When LaMgCu₂ (R-3m) is calculated with r²SCAN, the interband ε2 (3 eV) is 9.5 and the interband ε2 (5 eV) is 7.1. When MgCo₂Al₃ (P4/mmm) is calculated with r²SCAN, the interband ε2 (3 eV) is 13 and the interband ε2 (5 eV) is 8.1. When Hf₂Zn₂Ga (Cmmm) is calculated with r²SCAN, the interband ε2 (0.5 eV) is 44, the interband ε2 (0.75 eV) is 37, the interband ε2 (1 eV) is 40, the interband ε2 (1.25 eV) is 32, the interband ε2 (1.5 eV) is 23 and the interband ε2 (2 eV) is 20. We ran r²SCAN on Mg2IrZn2 (C2/c) and found that its interband ε2 (0.5 eV) is 55, its interband ε2 (0.75 eV) is 40, its interband ε2 (1 eV) is 41, its interband ε2 (1.25 eV) is 32, its interband ε2 (1.5 eV) is 24 and its interband ε2 (2 eV) is 16. When YCuZn (P-62m) is calculated with r²SCAN, the interband ε2 (0.5 eV) is 88, the interband ε2 (0.75 eV) is 57, the interband ε2 (1 eV) is 33, the interband ε2 (1.25 eV) is 18, the interband ε2 (1.5 eV) is 14 and the interband ε2 (2 eV) is 14. We ran r²SCAN on Nb₄MoRh (P2/m) and found that its interband ε2 (0.5 eV) is 127, its interband ε2 (0.75 eV) is 88, its interband ε2 (1 eV) is 65, its interband ε2 (1.25 eV) is 53, its interband ε2 (1.5 eV) is 54 and its interband ε2 (2 eV) is 32. We ran r²SCAN+rVV10 on La₃GeS₂ (P-3m1) and found that its interband ε2 (3 eV) is 5.9 and its interband ε2 (5 eV) is 5.8. When SrNi2As2 (I4/mmm) is calculated with r²SCAN, the interband ε2 (3 eV) is 5.1 and the interband ε2 (5 eV) is 7.1. We ran r²SCAN on V₅CrGa₂ (I4/mmm) and found that its interband ε2 (3 eV) is 22 and its interband ε2 (5 eV) is 8.4. We ran r²SCAN on LaScPt (P4/nmm) and found that its interband ε2 (3 eV) is 8.8 and its interband ε2 (5 eV) is 9.7. When Y₄Ni₃Au (Pmm2) is calculated with r²SCAN, the interband ε2 (0.5 eV) is 50, the interband ε2 (0.75 eV) is 44, the interband ε2 (1 eV) is 33, the interband ε2 (1.25 eV) is 30, the interband ε2 (1.5 eV) is 24 and the interband ε2 (2 eV) is 18. We ran r²SCAN on Sc2AgZn16 (R3m) and found that its interband ε2 (0.5 eV) is 133, its interband ε2 (0.75 eV) is 65, its interband ε2 (1 eV) is 36, its interband ε2 (1.25 eV) is 26, its interband ε2 (1.5 eV) is 22 and its interband ε2 (2 eV) is 23.